| crystal | system | method | remark | result |
|---|---|---|---|---|
| amorphous Ga-Zn-O with Ga:Zn = 1:5 | Zn atom (bonded to 3 O; to 4 O without the defect; 3.60 Å from the defect) at an O vacancy (charge +2; the missing O was bonded to 5 Zn; nearest metals Zn at 2.3 Å, Zn at 2.3 Å, Zn at 2.4 Å, Zn at 2.6 Å and Zn at 2.7 Å) | r²SCAN | not checked against measurements; a learned potential made the glass; includes a lasting rearrangement of the glass; without the cell's charged background, about 0.2 eV higher per unit of positive charge; with the core hole its sign may differ | initial-state Zn 1s binding-energy shift (relative to its element's mean in the defect-free film) 0.54 eV; initial-state Zn 1s binding-energy shift (relative to the same atom without the defect) 0.68 eV |
| dissociation of adsorbed SiI₃OCH₃ into SiI₂OCH₃* and I* on Si-terminated NbSi₂(101̄2) | - | optB88-vdW//rev-vdW-DF2 | not checked against measurements | reaction energy (each species adsorbed separately) -1.60 eV |